Calculated properties

Calculations on Y2GaAlP4 [No. 8] with PBEsol yield a mean atomic volume of 25 Å³/atom.

Calculations on Mn2Ni3Zn [No. 123] with MACE-MPA-0 (machine-learned potential) yield a mean atomic volume of 12 Å³/atom.